DFT results

PBEsol run on V2FeGa in Ama2, neutral Fe-on-V antisite (site 1 of 2), 32-atom cell finished: density of states within about 0.4 eV of the Fermi energy = 0.779 states/eV per atom